* Ir₂TaZr(110) surface (space group P4/mmm), 10.5 Å thick: HLE17 near-Fermi-level density of states (DOS, window half-width ≈ 0.2 eV) 1.213 states/eV per atom
* PdTe₄Ti (space group P-3m1), neutral titanium antisite on the palladium site (Ti_Pd), 24-atom supercell, referenced to the pure elements: r²SCAN (remark: doubtful: it includes the strain energy of another functional's geometry) E_f -0.97 eV